Si3GeAs4SeO (space group P1) by LDA (remark: doubtful) => hole mass (harmonic mean over directions) 0.274 m_e
AlO6Sc3 (space group Cm, No. 8), same cell size and shape as Ga3AlO6 by PBEsol => hole mass (harmonic mean over directions) 1.737 m_e